Simulation summary

| formula | case | functional | remark | E_bulk(parent crystal, same strain) − E_bulk(monoclinic P21/c, unstrained) [meV per cation] |
|---|---|---|---|---|
| isolated slab with 5 metal-atom layers built from bulk P42/nmc ZrO2 in the (101) orientation | indexed with a = 3.6 Å, b = 3.6 Å, c = 5.2 Å, clean slab biaxially strained by +1.5% | r2SCAN on r2SCAN+rVV10 geometries | not checked against measurements | 86.3 |
| a free-standing (010) film of 6 cation layers cut from antipolar orthorhombic (Pbca) Hf0.5Zr0.5O2 | indexed on a 10.0 × 5.2 × 5.1 Å cell, Hf and Zr in alternate planes, at +3% biaxial strain, bare | PBEsol on r2SCAN+rVV10 geometries | not checked against measurements | 120.2 |
| free-standing (011) slab of polar orthorhombic (Pca21) HfO2 with 8 cation layers | polar axis ∥ c, biaxial strain ε = -1.5%, uncapped, P+ and P− faces as in the as-cut film | LDA on r2SCAN+rVV10 geometries | not checked against measurements | 48.5 |